Simulation summary

C (Fd-3m), nitrogen–beryllium defect pair (N_C–Be_C), charge +1, spin 1, about C3v symmetry, nucleus: C with 3 C at 1.49 to 1.51 Å and 1 Be at 1.71 Å, with the most spin, mean of 3 alike
functional: HSE06
smallest-magnitude principal component of the carbon-13 HFC tensor: 10.3 MHz
middle principal component of the carbon-13 HFC tensor (ordered by magnitude): 11.7 MHz
largest-magnitude principal value of the ¹³C hyperfine tensor: 61.4 MHz
core contribution to A_iso(¹³C): -19.4 MHz

3C-SiC, nitrogen–boron defect pair (N_C–B_C), 3C polytype, charge +1, spin 1/2, about Cs symmetry, nucleus: C with 4 Si at 1.87 to 1.89 Å, 3.1 Å from the atom with the most spin, mean of 2 alike
functional: HSE06
smallest-magnitude principal component of the carbon-13 HFC tensor: -0.16 MHz
middle principal component of the carbon-13 HFC tensor (ordered by magnitude): 0.24 MHz
largest-magnitude principal value of the ¹³C hyperfine tensor: 7.27 MHz
core contribution to A_iso(¹³C): -2.65 MHz